Calculations on AlInO3 (C2/m, #12) with SevenNet-l3i5 (machine-learned potential) yield a B0 of 139 GPa.
Calculations on Ba2FeTaO6 (P4/mmm) with SevenNet-0 (machine-learned potential) yield a B0 of 140 GPa.
Calculations on WC-type ZrS with GGA-PBE (remark: doubtful: differences from other cells or methods may come from unequal k-meshes, smearings or other settings) yield a B0 of 140 GPa.
With PET-MAD-S 1.6+D3(BJ) (machine-learned potential), we obtain for Rb4PdPtC4 (C2/m) a B0 of 40 GPa.
With rigid-ion Morse (force field), we obtain for GeTiO4 (Pmmm, #47) a B0 of 253 GPa.
Calculations on Cd2Sn2AsP3 (C2, #5) with PET-OMat-S (machine-learned potential) yield a B0 of 52 GPa.
With PET-MAD-S 1.6 (machine-learned potential), we obtain for LiSbTe2 (P-3m1, #164) a B0 of 30 GPa.
With MACE-MPA-0+D3(BJ) (machine-learned potential), we obtain for SiGe3C4 (P-43m) a B0 of 177 GPa.
With PET-OMAD-S (machine-learned potential), we obtain for ZrTaN2 (P-6m2, #187) a B0 of 269 GPa.
Calculations on Sc4InAl3N8 (P2/m, #10) with PET-OMAD-S (machine-learned potential) yield a B0 of 199 GPa.
Calculations on Ni3AgCu2Sn2 (Cmmm) with GGA-PBE yield a B0 of 130 GPa.
Calculations on AlIn5N6 (P31m, #157) with GGA-PBE yield a B0 of 132 GPa.
With PET-MAD-S 1.6+D3(BJ) (machine-learned potential), we obtain for Ga4AlP3As2 (Imm2, #44) a B0 of 75 GPa.
Calculations on TaTi4C5 (R-3m, #166) with GFN1-xTB (tight binding) yield a B0 of 266 GPa.
Calculations on TiPtSi2 (Pmn21) with PET-MAD-S 1.6 (machine-learned potential) yield a B0 of 148 GPa.
Calculations on TiSi2C3 (P63mc) with GGA-PBE yield a B0 of 189 GPa.
Calculations on Al4HfZrC5 (R3m, #160) with SevenNet-l3i5 (machine-learned potential) yield a B0 of 176 GPa.
Calculations on Mg2Zn3O5 (Imm2) with MACE-MPA-0 (machine-learned potential) yield a B0 of 123 GPa.
With GGA-PBE, we obtain for BaCaRu2O6 (Fm-3m, #225) a B0 of 158 GPa.
With GGA-PBE, we obtain for AlAs a B0 of 67 GPa. Measurements on it find a bulk modulus of 77 GPa (zincblende).
Calculations on Nb2WVO8 (Cmm2, #35) with SevenNet-l3i5 (machine-learned potential) (remark: not the ground state; doubtful: it relaxed to a cell whose proportions differ from the given one's by over 8%) yield a B0 of 175 GPa.
With GGA-PBEsol, we obtain for TiMoN2 (P-6m2, #187) a B0 of 331 GPa.
With EAM (force field), we obtain for ZrTiCu2 (P4/mmm, #123) a B0 of 119 GPa.
Calculations on Co4Al3Ga (Im-3m, #229) with r²SCAN yield a B0 of 200 GPa.
Calculations on IrPd3 (Pm-3m, #221) with GGA-PBE yield a B0 of 211 GPa.
With DFT-LDA, we obtain for In3Al2GaN6 (P31m, #157) a B0 of 170 GPa.
With MACE-MPA-0 (machine-learned potential), we obtain for PtPdGeSi (Pmn21, #31) a B0 of 143 GPa.
With PET-OMAD-S (machine-learned potential), we obtain for GeSi2C2Sn (I-4m2) a B0 of 125 GPa.
Calculations on SnGe5Se2Te4 (Cm, #8) with GGA-PBEsol yield a B0 of 40 GPa.
Calculations on Ti3Co3GeSi2 (P-6) with MACE-MPA-0 (machine-learned potential) yield a B0 of 187 GPa.
Calculations on WMoN2 (P3m1, #156) with SevenNet-0 (machine-learned potential) yield a B0 of 283 GPa.
Calculations on TeSe (C2, #5) with r2SCAN+D3(BJ) yield a B0 of 22 GPa.